Computed values

Task: estimate the r2SCAN result for the (112̄0) facet of Mn₂AsSb [#187] (7.5 Å film).
Answer: average DOS within approximately ±0.2 eV of the Fermi level 0.471 states/eV per atom, spin polarization near EF 30.75 % and maximum atom-resolved spin moment 4.034 μB